DFT results

optB88-vdW//rev-vdW-DF2 predicts that Rh(C2H4)2(acac) adsorbed on the Rh(211) surface (acac: acetylacetonate) (remark: the same calculation in rev-vdW-DF2 missed its lab check on binding energies) has a free energy of adsorption with harmonic vibrational contributions at 200 °C and 10 Pa of -1.29 eV, a free energy of adsorption with harmonic vibrational contributions at 300 °C and 10 Pa of -0.97 eV and a free energy of adsorption with harmonic vibrational contributions at 400 °C and 10 Pa of -0.66 eV.
RPBE//rev-vdW-DF2 gives CH2CCCCH2 on the mixed cobalt/silicon-terminated CoSi2 (110) surface (remark: the same calculation in rev-vdW-DF2 missed its lab check on binding energies) a free energy of adsorption with harmonic vibrational contributions at 200 °C and 10 Pa of -0.33 eV, a free energy of adsorption with harmonic vibrational contributions at 300 °C and 10 Pa of -0.01 eV and a free energy of adsorption with harmonic vibrational contributions at 400 °C and 10 Pa of 0.30 eV.
rev-vdW-DF2 gives adsorbed HI on Si-terminated tetragonal WSi2(112) (remark: this method missed its lab check on binding energies; some starts fell apart, so it may be short-lived) a free energy of adsorption with harmonic vibrational contributions at 200 °C and 10 Pa of 0.72 eV, a free energy of adsorption with harmonic vibrational contributions at 300 °C and 10 Pa of 0.93 eV and a free energy of adsorption with harmonic vibrational contributions at 400 °C and 10 Pa of 1.14 eV.
RPBE//rev-vdW-DF2 predicts that CO on the mixed nitrogen/titanium-terminated TiN (100) surface (remark: the same calculation in rev-vdW-DF2 missed its lab check on binding energies) has a free energy of adsorption with harmonic vibrational contributions at 200 °C and 10 Pa of 0.62 eV, a free energy of adsorption with harmonic vibrational contributions at 300 °C and 10 Pa of 0.84 eV and a free energy of adsorption with harmonic vibrational contributions at 400 °C and 10 Pa of 1.06 eV.